Simulation summary

monoclinic CaFeZrNbO₇ (space group No. 15) by HSE06 hybrid DFT → calculated VBM–CBM gap 3.5 eV
Hf3AlCN (space group P-3m1) by r2SCAN meta-GGA → DOS at E_F with SOC 0.34 per eV per atom, cohesive energy E_c including the spin-orbit interaction 6.82 eV per atom
Rb7O2BrCl2 (space group Imm2) by r2SCAN+rVV10 → main component V_zz of the EFG tensor at O 1.56 ×10²¹ V/m², oxygen electric field gradient (EFG) asymmetry parameter 0.77, magnitude of the O quadrupole coupling constant 0.965 MHz, highest ν_NQR(O) 0.265 MHz, main component V_zz of the EFG tensor at Br -1.17 ×10²¹ V/m², bromine electric field gradient (EFG) asymmetry parameter 0.59
LaAlTe3 (space group C2/m) by r2SCAN+rVV10 → calculated minimum direct energy gap 1.17 eV, calculated energy gap including spin-orbit interaction 0.92 eV
trigonal V₄Ga₂CN (space group No. 164) by r2SCAN meta-GGA → elastic stiffness constant C11 334 GPa, elastic stiffness constant C12 77.1 GPa, elastic stiffness constant C13 146 GPa, elastic stiffness constant C33 330 GPa, elastic stiffness constant C44 153 GPa, elastic stiffness constant C14 -3.0 GPa
Pb6Sb2O13 (space group Imm2) by r2SCAN shifted to the HSE06 gap → refractive index along the a axis at 589 nm 2.38, index of refraction along b at a wavelength of 589 nm 2.40, real part of the refractive index for E ∥ c at 589 nm 2.38
trigonal YCu₃As₂ (space group No. 164) by HSE06 hybrid DFT → calculated VBM–CBM gap 0.0 eV
tetragonal Ca₂NiIr₃Ga₄ (space group No. 115) by r2SCAN meta-GGA → plasma frequency 4.02 eV, root mean square (RMS) electron velocity on the Fermi surface 5.67 ×10⁵ m/s, λ × ρ_0 17.6 ×10⁻¹⁶ Ω m², minimum plasma frequency 3.33 eV, maximum plasma energy ħω_p 4.32 eV, ρλ product along the best axis 15.2 ×10⁻¹⁶ Ω m²
triclinic Mg₂MnSbO₆ (space group No. 1) by r2SCAN+U → rate of change of the band gap with pressure -7.9 meV/GPa, calculated volume deformation potential of the band gap a_V 1.30 eV, calculated slope of the minimum direct gap vs. ln(V/V_0) 1.25 eV, slope of ln(magnetic moment) vs. ln(volume) 0.25, inverse volume compressibility 165 GPa
tetragonal YCo₂SiB (space group No. 107) by r2SCAN meta-GGA → small-sphere absorption in water over the 400–700 nm range 19 μm²/μm³, small-sphere absorption in water over the 700–1350 nm range 6.7 μm²/μm³
orthorhombic NbMoCo (space group No. 70) by r2SCAN meta-GGA → reflectivity at 450 nm 59 %, reflectivity at 550 nm 62 %, reflectivity at 633 nm 62 %, reflectivity at 650 nm 63 %
C10H18O4 (space group P-1) by r2SCAN+rVV10 → electron effective mass m* 3.90 m_0
monoclinic Cs₃RbK₂I₆ (space group No. 12) by r2SCAN+rVV10 → d_NN(K–I) 3.54 Å, d_NN(Rb–I) 3.62 Å, d_NN(Cs–I) 3.77 Å
PtCu2Zn4 (space group I4/mmm) by r2SCAN meta-GGA → K_0 131 GPa
tetragonal tantalum phosphide (space group No. 109) by r2SCAN meta-GGA → Fermi-level density of states 0.038 per eV per atom
Zr3Ni2IrZn3 (space group P-62m) by r2SCAN meta-GGA → Zr 4d contribution to N(E_F) in states per eV per Zr atom 0.99, Ni 3d contribution to N(E_F) in states per eV per Ni atom 0.35, Ir 5d contribution to N(E_F) in states per eV per Ir atom 0.37, Zn 3d contribution to N(E_F) in states per eV per Zn atom 0.013